When tetragonal intermetallic Cu3In (I4/mmm) is calculated with DFT (PBEsol), the enthalpy of formation is 0.0 eV atom⁻¹. When rhombohedral ordered HgSe0.75Te0.25 (R3m) is calculated with DFT (LDA), the enthalpy of formation is -0.2 eV atom⁻¹. We ran DFT (LDA) on trigonal ZrPt2S3Se3 (P3m1) (remark: doubtful: it includes the strain energy of another functional's geometry) and found that its enthalpy of formation is -0.8 eV atom⁻¹. We ran DFT (r2SCAN) on tetragonal Cs2Rb2OBr2 (I4/mmm) and found that its enthalpy of formation is -1.7 eV atom⁻¹. We ran vdW-DF on trigonal HfMoS2Te2 (P3m1) and found that its enthalpy of formation is -0.8 eV atom⁻¹. We ran hybrid DFT (HSE06) on tetragonal intermetallic Y3Zn2Al (P4/mmm) and found that its enthalpy of formation is -0.4 eV atom⁻¹. When KTlCu2Br3Cl (P1) is calculated with hybrid DFT (HSE06), the enthalpy of formation is -1.0 eV atom⁻¹. When monoclinic intermetallic Zr3Rh6Fe2Co (C2/m) is calculated with DFT (PBEsol) (remark: not the ground state), the enthalpy of formation is -0.5 eV atom⁻¹. We ran DFT (r2SCAN) on Mn4InAl (Cmmm) (remark: doubtful: the reference from which the result counts may be unsound) and found that its enthalpy of formation is 0.3 eV atom⁻¹. When monoclinic BaCaBiTaO6 (Cm) is calculated with DFT (r2SCAN), the enthalpy of formation is -2.7 eV atom⁻¹. When tetragonal Rb2AsCl5 (I4mm) is calculated with PBEsol+D3(BJ) (remark: doubtful: it includes the strain energy of another functional's geometry), the enthalpy of formation is -1.5 eV atom⁻¹. When monoclinic LaGa3O6 (lanthanum gallium oxide) (Pc) is calculated with DFT (PBEsol), the enthalpy of formation is -2.2 eV atom⁻¹. We ran PET-OMat-S (machine-learned potential) on VAs4 (C2/c) and found that its enthalpy of formation is -0.1 eV atom⁻¹. We ran rev-vdW-DF2 on Zr2Ta2Pt (I4/mmm) (remark: doubtful: it includes the strain energy of another functional's geometry) and found that its enthalpy of formation is -0.4 eV atom⁻¹. We ran DFT (r2SCAN) on orthorhombic ordered Hf0.5Ti0.5Ni3 (Cmmm) and found that its enthalpy of formation is -0.4 eV atom⁻¹. When orthorhombic ordered Ba2Sb0.5P0.5 (Cmcm) is calculated with hybrid DFT (HSE06), the enthalpy of formation is -0.9 eV atom⁻¹. We ran r2SCAN+D3(BJ) on monoclinic Ga3AlAsSb3 (Cm) (remark: doubtful: it includes the strain energy of another functional's geometry) and found that its enthalpy of formation is -0.3 eV atom⁻¹. When hexagonal Ca3As2P (P-62m) is calculated with DFT (LDA), the enthalpy of formation is -1.2 eV atom⁻¹. We ran PET-OMat-S (machine-learned potential) on CrRh3 (Pm-3m) and found that its enthalpy of formation is -0.1 eV atom⁻¹. When tetragonal intermetallic W4Ag (I4/mmm) is calculated with hybrid DFT (HSE06) (remark: doubtful: it includes the strain energy of another functional's geometry), the enthalpy of formation is 0.6 eV atom⁻¹. We ran AM05 on monoclinic Cd3HgSe3Te (Cm) and found that its enthalpy of formation is -0.5 eV atom⁻¹. When orthorhombic intermetallic RuCu2 (Cmcm) is calculated with hybrid DFT (HSE06) (remark: doubtful: it includes the strain energy of another functional's geometry), the enthalpy of formation is 0.3 eV atom⁻¹. When Sb2S3 (P-1) is calculated with DFT (LDA) (remark: doubtful: it includes the strain energy of another functional's geometry), the enthalpy of formation is -0.3 eV atom⁻¹. As measured, Sb2S3 (amorphous) has a formation enthalpy of -35.2 kcal/mol (298 K, orange form). When PdMn7 (Fm-3m) is calculated with MS-PBEl (remark: doubtful), the enthalpy of formation is 0.2 eV atom⁻¹. We ran rMS-RPBEl on tetragonal GePdNi2Si2 (P4mm) and found that its enthalpy of formation is -0.3 eV atom⁻¹. We ran AM05 on monoclinic ZrWSn2Se8 (zirconium tungsten tin selenide) (C2/m) (remark: doubtful: it includes the strain energy of another functional's geometry) and found that its enthalpy of formation is -0.5 eV atom⁻¹. When rhombohedral TaV2N3 (tantalum vanadium nitride) (R32) is calculated with r2SCAN+SOC, the enthalpy of formation is -1.3 eV atom⁻¹. When tetragonal Li4IClBr2 (I-4) is calculated with r2SCAN+D3(BJ)-ATM, the enthalpy of formation is -1.8 eV atom⁻¹. When tetragonal intermetallic Hf3RuCd2 (P4/mmm) is calculated with PET-OMat-S (machine-learned potential), the enthalpy of formation is -0.2 eV atom⁻¹. When orthorhombic Nb3CON (Imm2) is calculated with MACE-MPA-0 (machine-learned potential) (remark: doubtful: it relaxed to a cell whose proportions differ from the given one's by over 8%), the enthalpy of formation is -1.0 eV atom⁻¹. We ran DFT (PBEsol) on rhombohedral In3Ga4P6As (R3m) and found that its enthalpy of formation is -0.3 eV atom⁻¹. When monoclinic LaNbS4 (lanthanum niobium sulfide) (P2/c) is calculated with hybrid DFT (HSE06), the enthalpy of formation is -1.6 eV atom⁻¹.